Calculated properties

BaAuZn2Ge in I4mm, neutral zinc-on-germanium antisite defect, 25-atom cell by HSE12 => density of states within about 0.4 eV of the Fermi level 0.299 states/eV per atom
PdNi2B in Cmcm, substitutional carbon on the boron site, 1 in 6 by LDA+U => density of states within about 0.4 eV of the Fermi level 0.447 states/eV per atom
TiPd7 in C2/m, substitutional nickel on the palladium site (next to 12 Pd), 1 in 28 by DFT-r2SCAN => density of states within about 0.4 eV of the Fermi level 0.820 states/eV per atom, spin polarisation near the Fermi level -4.97 %, net spin moment of the cell 1.309 μB, largest spin moment on one atom 1.126 μB
Ru2CoAl3 in Fmmm, substitutional platinum on the aluminum site (next to 2 Co and 6 Ru), 1 in 12 by DFT-PBEsol => density of states within about 0.4 eV of the Fermi level 0.644 states/eV per atom
HfZr3NbN5 in R3m by DFT-PBEsol => density of states within about 0.4 eV of the Fermi level 0.330 states/eV per atom
AuSb in P2_1/m by DFT-HSE06 => density of states within about 0.4 eV of the Fermi level 0.348 states/eV per atom
Sr2NiPt3Si4 in P-4m2 by DFT-PBEsol => density of states within about 0.4 eV of the Fermi level 0.520 states/eV per atom
TaNb14Mo in P4/mmm, neutral niobium vacancy defect (site 3 of 5), 32-atom cell by DFT-PBEsol => density of states within about 0.4 eV of the Fermi level 1.226 states/eV per atom
MgPd2Ag in P4/mmm by DFT (LDA) (remark: doubtful: the average over energy may be far from the value at the Fermi level itself, and can even change the other way) => density of states within about 0.4 eV of the Fermi level 0.375 states/eV per atom
ZrPtSe2Te2 in P-3m1, neutral hydrogen at an interstitial site, 24-atom cell by r2SCAN+SOC => density of states within about 0.4 eV of the Fermi level 0.165 states/eV per atom
Ba3Au2Zn2P4 in P-3m1 by r2SCAN+rVV10 => density of states within about 0.4 eV of the Fermi level 0.148 states/eV per atom
NiAs-type AlP in P63/mmc, N substituting for P, 1 in 24 by vdW-DF3-opt2 (remark: doubtful) => density of states within about 0.4 eV of the Fermi level 0.202 states/eV per atom